DFT results

## In3Ga2As5 (space group R3m)
r2SCAN meta-GGA results
formation energy per atom: -0.4 eV/atom

## VMn5Co4 (space group P4/mmm)
DFT (PBEsol) results
remark: doubtful
formation energy per atom: 0.0 eV/atom

## VTaSi₄ (space group C2/m)
DFT (PBEsol) results
formation energy per atom: -0.5 eV/atom

## Al₂CO (aluminum monoxycarbide) (space group P6̄m2)
DFT (PBEsol) results
formation energy per atom: -1.2 eV/atom

## LuRe₂SiC (space group Cmcm)
DFT (PBEsol) results
remark: doubtful: it includes the strain energy of another functional's geometry
formation energy per atom: -0.4 eV/atom

## TiGe3O8 (space group Pmmm)
DFT (PBE) results
formation energy per atom: -2.0 eV/atom

## ordered VSi₀.₅Ge₀.₅ (space group Pmmm)
DFT (PBEsol) results
formation energy per atom: -0.3 eV/atom

## ordered CaHf₀.₅Zr₀.₅O₃ (space group P4/mmm)
DFT (PBEsol) results
formation energy per atom: -3.3 eV/atom

## WGeSi (space group Pm)
DFT (PBE) results
formation energy per atom: -0.1 eV/atom

## GeIn₃SbSe₇ (space group P3m1)
rev-vdW-DF2 results
formation energy per atom: -0.4 eV/atom

## MgSn₃O₄ (space group Pmm2)
DFT (PBEsol) results
remark: doubtful: it includes the strain energy of another functional's geometry
formation energy per atom: -1.6 eV/atom

## CuSbS2O8 (space group Pm)
DFT (PBEsol) results
formation energy per atom: -1.2 eV/atom

## CaSrSn2O6 (space group P4/mmm)
MACE-MPA-0 (machine-learned potential) results
formation energy per atom: -2.3 eV/atom

## NaYZn₆P₅ (space group I4mm)
DFT (PBE) results
formation energy per atom: -0.3 eV/atom

## Ti₄CrFe₂Cu (space group R3m)
DFT (PBEsol) results
remark: doubtful: it includes the strain energy of another functional's geometry
formation energy per atom: -0.2 eV/atom

## InAlO₃ (space group Cm)
DFT (PBEsol) results
formation energy per atom: -2.2 eV/atom

## LaTaO₄ (lanthanum tantalate) (space group P4̄m2)
DFT (PBEsol) results
remark: doubtful
formation energy per atom: -3.0 eV/atom

## BaCuTeF (space group P4/nmm)
SevenNet-l3i5 (machine-learned potential) results
formation energy per atom: -2.0 eV/atom

## Pb₃Se₂Te (space group Immm)
PET-MAD-S 1.6 (machine-learned potential) results
formation energy per atom: -0.6 eV/atom

## CdZn3STe3 (space group Pm)
PET-OMat-S (machine-learned potential) results
formation energy per atom: -0.5 eV/atom

## Ge₂InNbO₆ (space group Amm2)
DFT (PBE) results
formation energy per atom: -1.7 eV/atom

## HgZn2O3 (space group R3)
DFT-LDA results
remark: doubtful: it includes the strain energy of another functional's geometry
formation energy per atom: -1.2 eV/atom

## Fe₄Co (space group I4/mmm)
PET-OMat-S (machine-learned potential) results
formation energy per atom: 0.1 eV/atom

## Cd2Zn3SeTe4 (space group R3m)
DFT-LDA results
remark: doubtful: it includes the strain energy of another functional's geometry
formation energy per atom: -0.4 eV/atom

## ordered TiSi₀.₅Ge₀.₅ (space group Immm)
r2SCAN meta-GGA results
formation energy per atom: -0.5 eV/atom

## La₂AgInSb₄ (space group P4̄m2)
r2SCAN meta-GGA results
formation energy per atom: -0.8 eV/atom

## SnSi4Ge5 (space group Imm2)
DFT (PBEsol) results
formation energy per atom: 0.0 eV/atom

## ZnSiN₂ (zinc silicon nitride) (space group P3m1)
DFT (PBE) results
formation energy per atom: -0.4 eV/atom

## cubic perovskite lead metastannate
DFT (PBE) results
formation energy per atom: -1.1 eV/atom

## AgGeAs (space group P4₂/mmc)
DFT-LDA results
remark: doubtful: it includes the strain energy of another functional's geometry
formation energy per atom: 0.4 eV/atom

## InGa₂P₂As (space group P3m1)
PW91 results
formation energy per atom: -0.3 eV/atom

## AlCd₂InO₅ (space group P6₃/mmc)
DFT (PBEsol) results
formation energy per atom: -1.5 eV/atom